DFT results

At the PET-OMat-S (machine-learned potential) level, YCo₆Ge₆ (space group P6/mmm, No. 191) (remark: without LO-TO splitting) shows a highest optical phonon frequency at Γ of 335 1/cm. According to DFT (PBE), Sn6Te5Se (space group Amm2) (remark: doubtful: it includes the strain energy of another functional's geometry) has a ΔHf of -0.29 eV per atom. According to DFT (PBEsol), Ga₂B₂PSb₃ (space group R3m, No. 160) has a density of 5.535 g/cm³, an average nearest-neighbor distance ⟨dNN⟩ of 2.256 angstrom, a lattice parameter a of 3.867 angstrom, a cell parameter along the c axis of 38.74 angstrom and a ⟨dNN⟩ (B site, 4-fold coordination) of 2.290 angstrom. According to DFT (PBEsol), YGa₂AlN₄ (space group Pm, No. 6) has a ΔHf of -0.97 eV per atom. At the DFT (PBE) level, Cd₃Pr (space group R-3m, No. 166) (+2% (0001) biaxial strain) shows a computed electronic band gap of 0.00 eV. According to PW91, Nb₄CS₃ (space group P3m1, No. 156) has a density of states within about 0.4 eV of the Fermi energy of 0.653 states/eV per atom. At the DFT (PBEsol) level, Co3O4 (space group Fd-3m) (-2.25% biaxial strain in the (111) plane) (remark: not the ground state; doubtful) shows a strain energy per atom of 10.70 meV/atom. According to SevenNet-0 (machine-learned potential), Pb₆SnSe₇ (space group R-3, No. 148) has a C44 of 31.04 GPa, a polycrystalline Poisson's ratio ν (Hill average) of 0.309, a vL (polycrystal) of 2.936 km/s, a polycrystalline shear wave velocity of 1.543 km/s and an elastic Debye temperature θD of 165.7 K.